Crystal, System, Functional, "d(N_ads–Ru_surf), shortest [angstrom]", "r_max(C–C), adsorbate-internal bonds [angstrom]", d_C–N of the adsorbed species [angstrom]
(CH3)3CNH2 adsorbed on Ru(0001) precovered with 1.9 (EtCp) per nm², 1.59 nm² cell, rev-vdW-DF2, 2.26, 1.54, 1.50